First-principles data

| Compound | Space group | Theory | Result | experimental value |
|---|---|---|---|---|
| monoclinic cesium thallium technetium bromide CsTlTcBr6 | C2 | r2SCAN+rVV10 | distance to the next valence band of its spin 0.02 eV | - |
| monoclinic cesium silver copper chloride Cs3AgCu2Cl8 | C2/m | r2SCAN+rVV10 | electron density of states mass 6.2 m_e; effective density of conduction states at 300 K 3.9e+20 per cm³; distance to the next conduction band of its spin 0.01 eV; hole mass 2.9 m_e; hole density of states mass 4.5 m_e; effective density of valence states at 300 K 2.4e+20 per cm³ | - |
| triclinic C10H14B2Cl4N2O4Pt | P-1 | r2SCAN+rVV10 | shear modulus 6.1 GPa; Young's modulus 16.2 GPa; Poisson ratio 0.34; density 2.36 g/cm³; hydrostatic bulk modulus 14.3 GPa; universal anisotropy index 9.5 | - |
| monoclinic Ba3CaPt2 intermetallic | C2/m | r2SCAN+rVV10 | elastic constant (C46) 3.1 GPa | - |
| YZn4 | I4/mmm | r2SCAN meta-GGA | interband ε2 (0.5 eV) 86; interband ε2 (0.75 eV) 45; interband ε2 (1 eV) 35; interband ε2 (1.25 eV) 34; interband ε2 (1.5 eV) 38; interband ε2 (2 eV) 26 | - |
| monoclinic Y4SbAs2Se | P2/m | r2SCAN+rVV10 | unscreened plasma energy of free electrons 3.73 eV; least unscreened plasma energy over polarisations 3.65 eV; lowest plasmon 1.07 eV; width of clear window above plasmon 0.06 eV; sunlight absorbed by an opaque piece 64 %; daylight through a 10 nm film 47 % | - |
| hexagonal gallium selenide Ga2Se3 | P6_122 | r2SCAN+rVV10 | calculated band gap 1.6 eV | Ga2Se3 (phase not stated): band gap = 2.0 eV |
| orthorhombic tin phosphide Sn2P | Cmcm | r2SCAN meta-GGA | elastic constant (C44) 22.6 GPa; elastic constant (C55) 21.6 GPa; elastic constant (C66) 44.4 GPa | - |
| orthorhombic Y2RhAgGa4 intermetallic | Amm2 | r2SCAN meta-GGA | mean Bader basin volume (Y) 15.5 Å³; mean Bader basin volume (Rh) 22.3 Å³; mean Bader basin volume (Ag) 21.3 Å³; mean Bader basin volume (Ga) 18.5 Å³ | - |
| tetragonal LiCuNp2O2Se2 | P-4m2 | r2SCAN meta-GGA | field gradient Vzz (Li) 0.00 ×10²¹ V/m²; field gradient Vzz (Cu) -0.47 ×10²¹ V/m²; field gradient's asymmetry (Cu) 0.18; quadrupole coupling size (Cu) 2.52 MHz; highest NQR line (Cu) 1.27 MHz; field gradient Vzz (Se) -7.64 ×10²¹ V/m² | - |
| monoclinic sodium cerium titanium sulfide Na2CeTiS4 | P2/m | HSE06 hybrid DFT | calculated band gap 1.8 eV | - |
| orthorhombic LaScCu10 intermetallic | Pmmm | r2SCAN meta-GGA | plasma frequency 4.69 eV; rms Fermi velocity 4.91 ×10⁵ m/s; resistivity times mean free path 12.0 ×10⁻¹⁶ Ω m²; lowest plasma frequency 3.64 eV; highest plasma frequency 6.30 eV; resistivity times mean free path along best axis 7.56 ×10⁻¹⁶ Ω m² | - |